formula, symmetry, system, method, density of states N(E) averaged over approximately EF ± 0.4 eV [states/eV per atom]
Ti2MnPt2CuAl2, P-4m2, "neutral Cu vacancy, 32-atom cell", rev-vdW-DF2, 0.464
A15 AlNb3, "Pm-3n, no. 223", "Rh_Al center, 1 in 8", HSE06, 0.875
Ru2Sn3Ti3, "P-62m, no. 189", "neutral Sn_Ru center, 24-atom cell", AM05, 0.667
MgPt2Si2, C2/m, -, HSE03, 0.240